First-principles data

formula, space group, case, functional, mean lateral strain ε_lat [%]
nickelphosphide (trinickel phosphide), -, +1.2% uniaxial strain parallel to [001], r2SCAN, -0.444
MgIn2HfO6, R-3, -0.5% uniaxial strain along [1-100], HSE06, 0.146